Calculated properties

Calculations on a Zn atom (bonded to 4 O; 2.52 Å from the defect) at an O vacancy holding two H (charge +2; as one H on metal and a hydroxyl; the missing O was bonded to 1 Ga and 3 Zn; nearest metals Ga at 1.8 Å, Zn at 1.9 Å, Zn at 2.5 Å, Ga at 3.2 Å and Zn at 3.2 Å) in non-crystalline Ga-Zn oxide of metal composition Ga:Zn = 1:5 with HSE06 on r2SCAN geometries (remark: such values missed their lab check; a learned potential made the glass) yield a ⁶⁷Zn quadrupole coupling C_Q (eQV_zz/h) of 28.3 MHz. With HSE06 on r2SCAN geometries, we obtain for a Zn atom (bonded to 5 O; 3.77 Å from the defect) at interstitial H (charge -1; as H on metal; nearest metals Ga at 1.7 Å, Zn at 1.8 Å, Zn at 2.3 Å, Ga at 2.4 Å and Ga at 3.5 Å) in a-InGaZnO (In:Ga:Zn = 1:1:2) (remark: such values missed their lab check; a learned potential made the glass; usually not the lowest form at this charge) a ⁶⁷Zn quadrupole coupling C_Q (eQV_zz/h) of 25.0 MHz. Calculations on a Zn atom (bonded to 4 O; 3.99 Å from the defect) at an O vacancy with one H 4.0 Å away (charge -1; as H on metal; the missing O was bonded to 1 Ga and 2 Zn; the metals nearest to the vacant site are Zn at 1.4 Å, Zn at 1.7 Å, Ga at 2.1 Å, Ga at 3.1 Å and Zn at 3.2 Å) in non-crystalline Ga-Zn oxide of metal composition Ga:Zn = 1:2 with LAK on r2SCAN geometries (remark: such values missed their lab check; a learned potential made the glass; metals trap two of the electrons, and in HSE06 such forms are almost never as stable as charge +1) yield a ⁶⁷Zn quadrupole coupling C_Q (eQV_zz/h) of 22.7 MHz. With HSE06 on r2SCAN geometries, we obtain for a Zn atom (bonded to 4 O; 3.87 Å from the defect) at an O vacancy holding one H (charge -1; as H on metal; the missing O was bonded to 1 Ga and 3 Zn; nearest metals Zn at 1.7 Å, Ga at 1.7 Å, Zn at 1.8 Å, Zn at 2.1 Å and Zn at 3.7 Å) in amorphous Ga-Zn oxide (Ga:Zn = 1:1) (remark: such values missed their lab check; a learned potential made the glass; it may ionize in a larger cell; metals trap two of the electrons) a ⁶⁷Zn quadrupole coupling C_Q (eQV_zz/h) of 19.1 MHz. With LAK on r2SCAN geometries, we obtain for a Zn atom (bonded to 4 O at 1.95 to 2.16 Å) in amorphous In-Zn oxide (In:Zn = 1:3) (defect-free, quenched sample 5) (remark: such values missed their lab check; a learned potential made the glass) a ⁶⁷Zn quadrupole coupling C_Q (eQV_zz/h) of 26.5 MHz. With LAK on r2SCAN geometries, we obtain for a Zn atom (bonded to 4 O; 2.46 Å from the defect) at interstitial H (charge -1; as a hydroxyl; nearest metals Zn at 2.5 Å, Zn at 2.5 Å, Zn at 2.5 Å, Zn at 2.6 Å and Zn at 3.1 Å) in non-crystalline In-Zn oxide of metal composition In:Zn = 1:5 (remark: such values missed their lab check; a learned potential made the glass; it may ionize in a larger cell; metals trap two of the electrons, and in HSE06 such forms are almost never as stable as charge +1) a ⁶⁷Zn quadrupole coupling C_Q (eQV_zz/h) of 14.2 MHz. Calculations on a Zn atom (bonded to 4 O; 3.41 Å from the defect) at an O vacancy (charge +2; the missing O was bonded to 3 In and 1 Zn; nearest metals In at 2.1 Å, In at 2.4 Å, In at 2.7 Å, Zn at 2.8 Å and Zn at 3.4 Å) in a-InGaZnO (In:Ga:Zn = 2:1:3) with HSE06 on r2SCAN geometries (remark: such values missed their lab check; a learned potential made the glass; includes a lasting rearrangement of the glass) yield a ⁶⁷Zn quadrupole coupling C_Q (eQV_zz/h) of -17.1 MHz. With LAK on r2SCAN geometries, we obtain for a Zn atom (bonded to 4 O at 1.93 to 2.09 Å) (the lower in coupling of 2 such) in non-crystalline In-Zn oxide of metal composition In:Zn = 1:2 (no defects, quench #4) (remark: such values missed their lab check; a learned potential made the glass; the sign means little, as η is near 1) a ⁶⁷Zn quadrupole coupling C_Q (eQV_zz/h) of -22.1 MHz. With LAK on r2SCAN geometries, we obtain for a Zn atom (bonded to 4 O; to 5 O without the defect; 2.20 Å from the defect) at an O vacancy holding two H (charge +2; as one H on metal and a hydroxyl; the missing O was bonded to 2 In and 2 Zn; nearest metals In at 2.1 Å, In at 2.1 Å, Zn at 2.2 Å, Zn at 2.5 Å and Ga at 3.4 Å) in amorphous InGaZnO4 (cooled at 3 K/ps) (remark: such values missed their lab check; a learned potential made the glass) a ⁶⁷Zn quadrupole coupling C_Q (eQV_zz/h) of 29.7 MHz. With LAK on r2SCAN geometries, we obtain for a Zn atom (bonded to 4 O; 2.97 Å from the defect) at interstitial H (charge +1; as a hydroxyl; nearest metals In at 2.5 Å, In at 2.6 Å, In at 2.7 Å, Ga at 2.7 Å and Zn at 3.0 Å) in a-InGaZnO (In:Ga:Zn = 5:1:6) (remark: such values missed their lab check; a learned potential made the glass) a ⁶⁷Zn quadrupole coupling C_Q (eQV_zz/h) of 19.1 MHz. Calculations on a Zn atom (bonded to 4 O; 2.29 Å from the defect) at an O vacancy (charge 0; the missing O was bonded to 2 In and 2 Zn; nearest metals Zn at 1.7 Å, In at 1.8 Å, In at 2.1 Å, Zn at 2.3 Å and Zn at 3.0 Å) in non-crystalline In-Zn oxide of metal composition In:Zn = 1:1 with LAK on r2SCAN geometries (remark: such values missed their lab check; a learned potential made the glass; the sign means little, as η is near 1) yield a ⁶⁷Zn quadrupole coupling C_Q (eQV_zz/h) of 20.6 MHz. With LAK on r2SCAN geometries, we obtain for a Zn atom (bonded to 4 O at 1.99 to 2.14 Å) in a-InGaZnO (In:Ga:Zn = 1:3:2) (no defects, quench #8) (remark: such values missed their lab check; a learned potential made the glass) a ⁶⁷Zn quadrupole coupling C_Q (eQV_zz/h) of 14.8 MHz.